First-principles data

We ran LDA on rescaled PBEsol geometries on the step edge parallel to [011] between (100) terraces of Ir (No. 225) (unreconstructed, monatomic height) (remark: not checked against measurements; not converged with the slab's thickness or the k-mesh; fitted to a few narrow terraces) and found that its A in the step energy per length β(w) = β0 + A/w² (w = terrace width) is 352 meV Å. When the reaction Ru(EtCp)2 → Ru(EtCp)* + EtCp* (Ru(EtCp)2 = bis(ethylcyclopentadienyl)ruthenium) at a full inhibitor layer of trichloro(propyl)silane (bound by Si(nPr)Cl3 → SiC3H7Cl2* + Cl*; 2.0 per nm²), less one molecule per cell, on pristine Cu(111) (surface cell area 1.48 nm²) is calculated with rev-vdW-DF2//r²SCAN+rVV10 (remark: not checked against measurements; an unconfirmed saddle; the inhibitors move aside, over an unknown barrier), the ETS − E(separated reactants) is 0.24 eV, the activation energy from the adsorbed state is 1.31 eV and the inhibitor-induced shift in transition-state energy (inhibited minus uninhibited surface, each at its best site) is 0.14 eV. We ran r²SCAN on LiTaO3 (R3c) (LiNbO3-type structure, in shear on (0001) along [1-100], other stresses relaxed) and found that its elastic strain energy per atom at a shear strain of 15.8% is 58.0 meV/atom and its elastic strain energy per atom at a shear strain of 17.5% is 66.8 meV/atom. We ran r²SCAN on a substitutional nitrogen impurity (N_O) in amorphous In₂O₃ (charge +1, as N bonded to an O, with O bonded to In at 2.15 Å, In at 2.22 Å, In at 2.36 Å, and N bonded to In at 2.14 Å, In at 2.24 Å, In at 2.37 Å) (remark: a learned potential made the glass) and found that its R_O-N is 1.585 Å, its highest harmonic frequency from a partial Hessian of the defect atoms only is 731 1/cm, its Bader effective charge of that O is -0.94 e and its Bader effective charge of that N is -0.92 e. When a Si atom (in C3H9Si; bonded to 3 C, and to O of the surface) of the adsorbed product of the step SiMe3(NMe2) → SiMe3* + NMe2* on clean m-HfO₂(1̄11) (0.76 nm⁻² coverage) is calculated with r²SCAN on r²SCAN+rVV10 geometries (remark: the product may have lower forms), the Bader effective charge of silicon in the ground state is 2.90 e, the final-state partial charge on Si from Bader analysis, including the charge of the core hole is 2.23 e and the Bader electrons gained by the adsorbate upon core-hole creation (overestimates the charge transfer) is 0.25. When O-deficient orthorhombic Pca2_1 ZrO₂ with uncompensated vacancies on 1.56% of the O sites (monodomain (001) film under +2% biaxial epitaxial strain, Zr₃₂O₆₃ cell, long axis along 1, polarization (relative to fluorite) along 3) is calculated with GGA-PBEsol (remark: not checked against measurements), the C11 is 264 GPa, the C22 is 343 GPa, the C33 is 312 GPa, the C23 is 102 GPa, the C13 is 76 GPa and the C12 is 85 GPa. When an In atom (bonded to 5 O; 2.83 Å from the defect) at interstitial H (charge -1; as a hydroxyl; nearest metals In at 2.5 Å, Zn at 2.7 Å, In at 2.7 Å, In at 2.8 Å and Zn at 3.1 Å) in amorphous 3:1:1 indium-gallium-zinc oxide is calculated with r²SCAN (remark: such values missed their lab check, which had only other elements; a learned potential made the glass; it may ionize in a larger cell; metals trap two of the electrons, and in HSE06 such forms are almost never as stable as charge +1), the C_Q (e²qQ/h) of ¹¹⁵In is -256 MHz and the quadrupole asymmetry parameter η is 0.40. We ran LC-ωPBE-D3(BJ)/SMD//B3LYP-D4 on the aqueous reaction HF + Si(OH)2(OSiH3)(CH2NH2) → SiF(OH)2(CH2NH2) + SiH3(OH) (undissociated molecules at 1 mol/L in pure water, no explicit solvent) (remark: checked against only a few measurements; the continuum hydrates HF too weakly) and found that its Gibbs free energy of reaction at 25 °C is -37.4 kJ mol⁻¹. When CH₂CHCHCO on Rh(211) is calculated with detailed balance with unit sticking on r²SCAN+rVV10//rev-vdW-DF2 (remark: the same calculation in rev-vdW-DF2 missed its lab check on binding energies; the slab's lower magnetic state isn't used), the common logarithm of the desorption rate coefficient k_des in s⁻¹ at 200 °C is -19.4, the common logarithm of the desorption rate coefficient k_des in s⁻¹ at 300 °C is -12.6 and the common logarithm of the desorption rate coefficient k_des in s⁻¹ at 400 °C is -8.0. When an O atom (bonded to 3 In and 1 Ga; 3.51 Å from the defect) at interstitial H (charge +1; as a hydroxyl; nearest metals In at 2.6 Å, In at 2.6 Å, In at 3.0 Å, In at 3.1 Å and In at 3.2 Å) in amorphous 10:1:1 indium-gallium-zinc oxide is calculated with LAK on r²SCAN geometries (remark: such values missed their lab check; a learned potential made the glass; includes a lasting rearrangement of the glass), the ¹⁷O quadrupole coupling constant (C_Q) is 3.25 MHz. When the reaction CH3CH2CHC* → CH3CHCHC* + H* on Si-terminated TiSi(210) (axes b < c < a) is calculated with rev-vdW-DF2 (remark: not checked against measurements), the surface reaction energy ΔE, each adsorbate in its own cell is -0.03 eV. When a Sn_Hf center in zircon-type HfO₄Si (charge -2, atom: Si with 4 O at 1.60 to 1.64 Å, 3.0 Å from the defect) is calculated with r²SCAN ΔSCF (remark: such values missed their lab check; the frozen core may make Si's shifts 10 to 20% too large), the EB(Si 2p) − EB(Si 2p, perfect crystal) is -0.88 eV, the Si 2p BE shift due to initial-state effects, relative to the perfect lattice is -0.85 eV and the screening contribution to the Si 2p binding-energy shift with respect to the pristine crystal is -0.03 eV.